GeSc3Se2 (Immm) (uniaxial [100] strain of +3%) was studied in DFT (r2SCAN), where its longest distance from Se to its first shell of neighbours equals 2.839 Å and its mean transverse strain equals -0.714 %.

Within r2SCAN+D3(BJ), monoclinic InSe (C2/m) is found to have a longest distance from Se to its first shell of neighbours of 2.685 Å.

SrCa4CdSe6 (C2/m) (-2.4% biaxial strain in the (010) plane) was studied in DFT (r2SCAN), where its longest distance from Se to its first shell of neighbours equals 3.035 Å and its strain normal to the (010) plane equals 1.858 %.

Se (C2/m) (P = 1 GPa) was studied in r2SCAN+D3(BJ), where its longest distance from Se to its first shell of neighbours equals 2.158 Å and its change in volume equals -6.028 %.

Within hybrid DFT (HSE06), Mg3S2Se4Zn3 (Cm) (uniaxial [010] strain of +2%) is found to have a longest distance from Se to its first shell of neighbours of 2.592 Å and a mean transverse strain of -0.643 %.

Within DFT (r2SCAN), Ag2HgSe3SiTe (Cm) ((001)-plane biaxial strain: -0.75%) is found to have a longest distance from Se to its first shell of neighbours of 2.760 Å and a strain normal to the (001) plane of 1.011 %.

Within r2SCAN+rVV10, PdSeTe (P2_1/c) (uniaxial [010] strain of +1.6%) is found to have a longest distance from Se to its first shell of neighbours of 2.878 Å and a mean transverse strain of -0.855 %.

Within DFT (r2SCAN), orthorhombic Cu2GeSe3 ((010)-plane biaxial strain: +1%) is found to have a longest distance from Se to its first shell of neighbours of 2.519 Å and a strain normal to the (010) plane of -0.712 %.

Sc2Se3 (Pnma) ((001)-plane biaxial strain: +3%) was studied in hybrid DFT (HSE06), where its longest distance from Se to its first shell of neighbours equals 3.087 Å and its strain normal to the (001) plane equals -2.683 %.

ordered Zn0.5Cd0.5S0.5Se0.5 (Cm) (P = 1.5 GPa) was studied in DFT (r2SCAN), where its longest distance from Se to its first shell of neighbours equals 2.636 Å and its change in volume equals -2.256 %.

Within r2SCAN+D3(BJ), Mo2SeTe3 (Pm) (+3% uniaxial strain along [100]) is found to have a longest distance from Se to its first shell of neighbours of 2.532 Å and a mean transverse strain of -1.324 %.

AlCl7Se (P1) (P = 4 GPa) was studied in r2SCAN+D3(BJ), where its longest distance from Se to its first shell of neighbours equals 2.164 Å and its change in volume equals -16.30 %.

ordered MoS0.5SeTe0.5 (Pm) ((001)-plane biaxial strain: -1%) was studied in HSE06+D3, where its longest distance from Se to its first shell of neighbours equals 2.511 Å and its strain normal to the (001) plane equals 0.584 %.

Within DFT (r2SCAN), AsP2SeY4 (P2/m) ((001)-plane biaxial strain: -1.5%) is found to have a longest distance from Se to its first shell of neighbours of 2.919 Å and a strain normal to the (001) plane of 1.102 %.

PbSeSnTe (Amm2) ((010)-plane biaxial strain: +2%) was studied in r2SCAN+rVV10, where its longest distance from Se to its first shell of neighbours equals 2.687 Å and its strain normal to the (010) plane equals -1.253 %.

ordered AgScS1.5Se0.5 (C2) ((001)-plane biaxial strain: +1%) was studied in DFT (r2SCAN), where its longest distance from Se to its first shell of neighbours equals 2.692 Å and its strain normal to the (001) plane equals -1.541 %.

CdCu2SeSnTe3 (Cm) (uniaxial [010] strain of -1.5%) was studied in DFT (r2SCAN), where its longest distance from Se to its first shell of neighbours equals 2.681 Å and its mean transverse strain equals 0.459 %.

Within hybrid DFT (HSE06), O8SeTe3 (C2) (P = 8 GPa) is found to have a longest distance from Se to its first shell of neighbours of 1.683 Å and a change in volume of -14.54 %.

Within hybrid DFT (HSE06), Sr3CaSe8 (P2) (+2.4% uniaxial strain along [001]) is found to have a longest distance from Se to its first shell of neighbours of 2.413 Å and a mean transverse strain of -1.035 %.

Within DFT (r2SCAN), ordered Mg0.8Zn0.2S0.4Se0.6 (Imm2) is found to have a longest distance from Se to its first shell of neighbours of 2.573 Å.

Pb5Se3Te2 (Immm) (at 1 GPa) was studied in DFT (r2SCAN), where its longest distance from Se to its first shell of neighbours equals 3.161 Å and its change in volume equals -2.030 %.

In3GaSe2S2 (Cm) (at 1.5 GPa) was studied in r2SCAN+D3(BJ), where its longest distance from Se to its first shell of neighbours equals 2.682 Å and its change in volume equals -5.916 %.

AgCu2FrSe2 (C2/m) ((010)-plane biaxial strain: +2%) was studied in DFT (r2SCAN), where its longest distance from Se to its first shell of neighbours equals 2.544 Å.

Within DFT (r2SCAN), ordered CuIn0.5Ga0.5SeTe (C2) ((001)-plane biaxial strain: +3%) is found to have a longest distance from Se to its first shell of neighbours of 2.662 Å and a strain normal to the (001) plane of -1.964 %.